DFT results

r2SCAN+rVV10 predicts that Li<sub>3</sub>LuI<sub>6</sub> [C2] has a calculated direct band gap of 3.57 eV.

HSE predicts that Sr<sub>2</sub>CuO<sub>2</sub>Br [R-3m] has a calculated direct band gap of 4.23 eV.